Within r2SCAN shifted to the HSE06 gap, Na4Sn2Si3O12 (R-3c) is found to have a direct absorption edge (α = 1 μm⁻¹) of 6.32 eV, a computed absorption threshold measured from the band-gap energy of 1.10 eV, a direct absorption edge (α = 10 μm⁻¹) of 6.86 eV, a direct optical absorption coefficient α at λ = 589 nm of 0.00 per μm and a limiting efficiency of a 0.5-micrometre-thick solar cell based on the direct absorption spectrum of 0.0 %.
Within DFT-r2SCAN, Ga2AuMg2 (No. 12) is found to have a (ρλ)_max (worst transport axis) of 19.9 ×10⁻¹⁶ Ω m².
Within DFT-r2SCAN, In2RuY4 (No. 12) is found to have an interband ε2 at 3 eV of 10 and an interband ε2 at 5 eV of 7.4.
Within r2SCAN+rVV10, CuInTeS (Cc) is found to have a copper 3d occupation number per atom of 9.8, a normalized first moment of the occupied Cu 3d projected density of states about the VBM of -2.03 eV, an indium 5s occupation number per atom of 1.1, a normalized first moment of the occupied In 5s projected density of states about the VBM of -6.59 eV, an indium 5p occupation number per atom of 1.6 and a tellurium 5s occupation number per atom of 1.7.
Within r2SCAN shifted to the HSE06 gap, GaMnSm3S7 (No. 173) is found to have an ordinary-ray index of refraction at a wavelength of 589 nm of 2.64 and a refractive index along the c axis at 589 nm of 2.70.
Within r2SCAN+rVV10 shifted to the HSE06 gap, C27H28AsI2PPd (No. 1) is found to have a RI (long-wavelength limit) of 1.91, an electronic contribution to the dielectric constant of 3.64, an index of refraction at 589 nm of 2.00, a birefringence in the long-wavelength limit of 0.124, a birefringence at a wavelength of 589 nm of 0.179 and an Abbe's number of 9.7.
ordered KI0.2Br0.8 (No. 139) was studied in r2SCAN + SOC, where its SOC-corrected r2SCAN band gap equals 4.38 eV.
Within DFT-r2SCAN, Co4YbP12 (No. 204) is found to have a computed band gap Eg of 0.00 eV.
Within DFT-r2SCAN, Sn3InBa4 (No. 25) is found to have a tin 5s occupation number per atom of 1.6, a normalized first moment of the occupied Sn 5s projected density of states about EF of -6.90 eV, a tin 5p occupation number per atom of 3.6 and a normalized first moment of the occupied Sn 5p projected density of states about EF of -1.57 eV.
AuAlCr4S8 (F-43m) was studied in DFT-r2SCAN, where its normalized first moment of the occupied S 3p projected density of states about the VBM equals -3.36 eV.
La5Ni2Zn (I4/mcm) was studied in DFT-r2SCAN (remark: metallic, and in good metals electrons carry most of the heat), where its K/G equals 6.71, its longitudinal speed of sound equals 2.67 km/s, its vt equals 0.94 km/s, its mean sound speed equals 1.07 km/s, its TD equals 106 K and its minimum lattice thermal conductivity κ_min equals 0.28 W/m·K.
Ni2Ca3Si3 (No. 63) was studied in DFT-r2SCAN, where its plasma frequency equals 3.66 eV, its rms band velocity at the Fermi level equals 4.17 ×10⁵ m/s, its interconnect figure of merit ρλ equals 16.7 ×10⁻¹⁶ Ω m², its min. plasma freq. equals 2.38 eV, its ħω_p (max) equals 4.80 eV and its ρλ along the most favorable axis equals 10.1 ×10⁻¹⁶ Ω m².
Pt2Ba4I (No. 166) was studied in r2SCAN+rVV10, where its formation energy from the elements equals -1.05 eV per atom.
Ga3CuTi2 (No. 69) was studied in DFT-r2SCAN, where its average volume per atom equals 14.8 Å³ per atom.
ordered BeBr1.5Cl0.5 (No. 8) was studied in r2SCAN+rVV10, where its computed band gap Eg equals 6.03 eV.
Be2MgAs2 (No. 164) was studied in r2SCAN + SOC, where its energy separation of the spin-split valence bands equals 0.00 meV, its valence-band spin-splitting constant equals 0.00 eV Å, its SOC-induced conduction-band spin splitting equals 0.00 meV and its spin-splitting coefficient αCB equals 0.00 eV Å.
Within DFT-r2SCAN, NbCuGe (I4/mmm) is found to have a shortest Cu–Ge distance of 2.48 Å and a shortest Nb–Ge distance of 2.63 Å.
Within DFT-r2SCAN, NiPSe (No. 31) is found to have an average volume per atom of 15.8 Å³ per atom.
Within DFT-r2SCAN, Sr4Zn2GaSi5 (P-6m2) is found to have a bulk modulus B0 of 55 GPa.
Sn4In3Ba2 (No. 64) was studied in DFT-r2SCAN, where its barium 5p occupation number per atom equals 6.0, its normalized first moment of the occupied Ba 5p projected density of states about EF equals -13.92 eV, its indium 5s occupation number per atom equals 1.2, its normalized first moment of the occupied In 5s projected density of states about EF equals -5.50 eV, its indium 5p occupation number per atom equals 2.1 and its normalized first moment of the occupied In 5p projected density of states about EF equals -3.41 eV.
Within DFT-r2SCAN, Y3Ni4Ga4 (Immm) is found to have an average Y Bader charge of 1.71 e, an average Ni Bader charge of -0.93 e and an average Ga Bader charge of -0.35 e.
Within DFT-r2SCAN, Sn2AuAg (No. 11) is found to have a C_abs/V of a small sphere in water (400–700 nm) of 12 μm²/μm³ and a C_abs/V of a small sphere in water (700–1350 nm) of 2.6 μm²/μm³.
Within r2SCAN + SOC, NaSbF6 (Fm-3m) is found to have a SOC-corrected r2SCAN band gap of 6.25 eV.
Within r2SCAN+rVV10, CsFePuS3 (P21/m) is found to have a Vzz at the Cs nucleus of -8.04 ×10²¹ V/m², an EFG asymmetry parameter η at the Cs site of 0.58, an absolute value of eQV_zz/h at the cesium nucleus of 0.667 MHz, a max. NQR freq. (Cs) of 0.138 MHz, a Vzz at the Fe nucleus of -6.96 ×10²¹ V/m² and an EFG asymmetry parameter η at the Fe site of 0.47.